{"compound": "reaction Ni(tmeda)Cl2* → NiCl2* + tmeda* on Ni/Si-terminated NiSi(111) precovered with 5.2 Cl per nm²", "system": "1.54 nm² cell, tmeda: tetramethylethylenediamine", "method": "optB88-vdW//rev-vdW-DF2", "remark": "the same calculation in rev-vdW-DF2 missed its lab check on clean surfaces' barriers; the layer rearranges into a higher form than its reference, and a lower one may exist; the search may have missed a lower arrangement of the layer; the path may rise further; only an estimate, as no saddle converged", "activation energy from the adsorbed reactant [eV]": 0.17}
{"compound": "a-HfO2/a-InGaZn4O7 stack", "system": "O atom (bonded to 1 H at 1.00 Å, 2 Zn at 2.04 to 2.05 Å and 1 In at 2.14 Å; bonded to the added H; 2.2 Å into the amorphous InGaZn4O7 from the interface) at an O vacancy with added 2 H (charge +4; 2.0 Å into the amorphous InGaZn4O7 from the interface) in a stack", "method": "PBEsol ΔSCF on HSE06 geometries", "remark": "atoms' shifts narrowly missed their lab check; one small model of the interface; includes a wider rearrangement of the stack; the passivant doesn't stay bonded at the defect", "O 1s CLS vs. the same atom with the defect absent [eV]": 2.20, "O 1s core-level shift in the initial-state approximation, with respect to the same atom in the absence of the defect [eV]": 1.50, "final-state term of ΔEB(O 1s) relative to the same atom in the defect-free model [eV]": 0.70}